{"compound": "Nb", "space_group": "Im-3m", "system": "Mg on Nb's site", "method": "GGA-PBEsol", "remark": "this method makes the host too soft in shear; this method missed its lab check", "slope of the formation energy with tensile biaxial strain in the (110) plane [meV/%]": -9, "slope of the formation energy with tensile strain under uniaxial stress along [100] [meV/%]": -6}